DFT results

Formula & Symmetry & Functional & Result \\
\hline
Rh₂GaSi & P4/mmm, No. 123 & r2SCAN meta-GGA & mean Bader charge on rhodium atoms -0.76 e; mean Bader charge on gallium atoms 0.51 e; mean Bader charge on silicon atoms 1.01 e \\
Fe₅O₃F₇ & C2, No. 5 & r2SCAN+U & mean Bader charge on iron atoms 1.84 e; mean Bader charge on oxygen atoms -1.22 e; mean Bader charge on fluorine atoms -0.79 e \\
Li₂HfN₂ & P3̄m1, No. 164 & r2SCAN meta-GGA & mean Bader charge on lithium atoms 0.85 e; mean Bader charge on hafnium atoms 2.36 e; mean Bader charge on nitrogen atoms -2.03 e \\
Y₂Ni₆Ga & C2/m, No. 12 & r2SCAN meta-GGA & mean Bader charge on yttrium atoms 1.62 e; mean Bader charge on nickel atoms -0.52 e; mean Bader charge on gallium atoms -0.14 e \\
Ca₂YbRuO₆ & P2₁/c, No. 14 & r2SCAN meta-GGA & mean Bader charge on calcium atoms 1.60 e; mean Bader charge on ytterbium atoms 2.11 e; mean Bader charge on ruthenium atoms 2.15 e; mean Bader charge on oxygen atoms -1.24 e \\
Rb₇GdFe₆O₂(PO₄)₈ & P1̄, No. 2 & r2SCAN+U & mean Bader charge on rubidium atoms 0.90 e; mean Bader charge on gadolinium atoms 2.30 e; mean Bader charge on iron atoms 1.98 e; mean Bader charge on phosphorus atoms 3.88 e; mean Bader charge on oxygen atoms -1.51 e \\
Ca₂Mn(PO₄)₂·2H₂O & P1̄, No. 2 & r2SCAN+U & mean Bader charge on calcium atoms 1.66 e; mean Bader charge on manganese atoms 1.61 e; mean Bader charge on hydrogen atoms 0.64 e; mean Bader charge on phosphorus atoms 3.86 e; mean Bader charge on oxygen atoms -1.52 e \\
Tl₂SiS₃ & P1̄, No. 2 & r2SCAN+rVV10 & mean Bader charge on thallium atoms 0.63 e; mean Bader charge on silicon atoms 2.68 e; mean Bader charge on sulfur atoms -1.31 e \\
Ba₂Zn₂In & C2/m, No. 12 & r2SCAN meta-GGA & mean Bader charge on barium atoms 1.08 e; mean Bader charge on zinc atoms -0.72 e; mean Bader charge on indium atoms -0.74 e \\
Sr2MnMoO6 & P21/c & r2SCAN+U & mean Bader charge on strontium atoms 1.64 e; mean Bader charge on manganese atoms 1.58 e; mean Bader charge on molybdenum atoms 2.88 e; mean Bader charge on oxygen atoms -1.29 e \\
Hf3Au4Al2 & C2/m & r2SCAN meta-GGA & mean Bader charge on hafnium atoms 1.49 e; mean Bader charge on gold atoms -1.85 e; mean Bader charge on aluminum atoms 1.46 e \\
MgPdRh₂O₆ & Cmmm, No. 65 & r2SCAN meta-GGA & mean Bader charge on magnesium atoms 1.77 e; mean Bader charge on palladium atoms 1.05 e; mean Bader charge on rhodium atoms 1.61 e; mean Bader charge on oxygen atoms -1.01 e \\
CoPd2Pt & P4/mmm & r2SCAN meta-GGA & mean Bader charge on cobalt atoms 0.47 e; mean Bader charge on palladium atoms -0.14 e; mean Bader charge on platinum atoms -0.19 e \\
Mn₂FePt₈ & C2/m, No. 12 & r2SCAN meta-GGA & mean Bader charge on manganese atoms 1.05 e; mean Bader charge on iron atoms 1.01 e; mean Bader charge on platinum atoms -0.39 e \\
Hf4CuSi3 & Pmm2 & r2SCAN meta-GGA & mean Bader charge on hafnium atoms 1.39 e; mean Bader charge on copper atoms -1.32 e; mean Bader charge on silicon atoms -1.41 e \\
Nb₅Si₃B & P6₃/mcm, No. 193 & r2SCAN meta-GGA & mean Bader charge on niobium atoms 0.98 e; mean Bader charge on silicon atoms -1.20 e; mean Bader charge on boron atoms -1.30 e \\
Mn3Zn2N & P4132 & r2SCAN meta-GGA & mean Bader charge on manganese atoms 0.72 e; mean Bader charge on zinc atoms -0.30 e; mean Bader charge on nitrogen atoms -1.55 e \\
MgSeO₃ & Pnma, No. 62 & r2SCAN meta-GGA & mean Bader charge on magnesium atoms 1.78 e; mean Bader charge on selenium atoms 2.12 e; mean Bader charge on oxygen atoms -1.30 e \\
CaSc₂MoO₆ & P1, No. 1 & r2SCAN+U & mean Bader charge on calcium atoms 1.58 e; mean Bader charge on scandium atoms 2.09 e; mean Bader charge on molybdenum atoms 2.32 e; mean Bader charge on oxygen atoms -1.35 e \\
Sr₆Sb₃O₂ & I4/mmm, No. 139 & r2SCAN+rVV10 & mean Bader charge on strontium atoms 1.43 e; mean Bader charge on antimony atoms -1.84 e; mean Bader charge on oxygen atoms -1.53 e \\
Sr2Ru3O10 & P-1 & r2SCAN meta-GGA & mean Bader charge on strontium atoms 1.69 e; mean Bader charge on ruthenium atoms 2.16 e; mean Bader charge on oxygen atoms -0.99 e \\
Nb₃SiN & Cmcm, No. 63 & r2SCAN meta-GGA & mean Bader charge on niobium atoms 1.03 e; mean Bader charge on silicon atoms -1.36 e; mean Bader charge on nitrogen atoms -1.74 e \\
LaRh2B & P6222 & r2SCAN meta-GGA & mean Bader charge on lanthanum atoms 1.52 e; mean Bader charge on rhodium atoms -0.68 e; mean Bader charge on boron atoms -0.16 e \\
Li₂HgS₂ & C2/m, No. 12 & r2SCAN meta-GGA & mean Bader charge on lithium atoms 0.89 e; mean Bader charge on mercury atoms 0.49 e; mean Bader charge on sulfur atoms -1.13 e \\
Y2Ir5B2 & R-3m & r2SCAN meta-GGA & mean Bader charge on yttrium atoms 1.77 e; mean Bader charge on iridium atoms -0.75 e; mean Bader charge on boron atoms 0.11 e \\
LaAuN & P4/nmm, No. 129 & r2SCAN meta-GGA & mean Bader charge on lanthanum atoms 1.82 e; mean Bader charge on gold atoms -0.26 e; mean Bader charge on nitrogen atoms -1.56 e \\
DyMnCu₄P₃ & Pnma, No. 62 & r2SCAN meta-GGA & mean Bader charge on dysprosium atoms 1.69 e; mean Bader charge on manganese atoms 1.00 e; mean Bader charge on copper atoms 0.18 e; mean Bader charge on phosphorus atoms -1.14 e \\
PdCu₃Zn₄ & P4/mmm, No. 123 & r2SCAN meta-GGA & mean Bader charge on palladium atoms -0.63 e; mean Bader charge on copper atoms -0.13 e; mean Bader charge on zinc atoms 0.26 e \\
Tl2Cr2VSe6 & C2/m & r2SCAN meta-GGA & mean Bader charge on thallium atoms 0.61 e; mean Bader charge on chromium atoms 1.25 e; mean Bader charge on vanadium atoms 1.44 e; mean Bader charge on selenium atoms -0.86 e \\
LaNi₃Cu & Imma, No. 74 & r2SCAN meta-GGA & mean Bader charge on lanthanum atoms 1.49 e; mean Bader charge on nickel atoms -0.40 e; mean Bader charge on copper atoms -0.31 e \\
ScZr₂Rh₃ & P4/mmm, No. 123 & r2SCAN meta-GGA & mean Bader charge on scandium atoms 1.58 e; mean Bader charge on zirconium atoms 1.58 e; mean Bader charge on rhodium atoms -1.58 e \\
La₂TaNbN₅ & Cmc2₁, No. 36 & r2SCAN meta-GGA & mean Bader charge on lanthanum atoms 1.84 e; mean Bader charge on tantalum atoms 2.33 e; mean Bader charge on niobium atoms 2.26 e; mean Bader charge on nitrogen atoms -1.65 e \\